{"formula": "Hf2WTe2", "sg": "I4/mmm", "xc": "r²SCAN+rVV10", "atomic volume [Å3/atom]": 23}
{"formula": "F₃PbTl", "sg": "#160", "xc": "HSE06", "assured p-type complexity factor at the HSE06 level": 1.1, "assured hole DOS mass mdh calculated with the HSE06 hybrid functional [m_0]": 1.99, "HSE06 Fermi surface complexity factor for electrons": 3, "HSE06 conduction-band effective mass in the light-mass direction [m_0]": 0.76, "HSE06 conduction-band effective mass in the heavy-mass direction [m_0]": 1.25, "HSE06 minimum direct CB1–CB2 splitting near the CBM [eV]": 0.51}